[r2SCAN] Al in Si(001) exposed to Sb at Δμ_Sb = −0.4 eV: clearing threshold in Δμ = -1.07 eV, mean surface stress ⟨f⟩ = -0.260 N/m, phase-boundary distance = 0.67 eV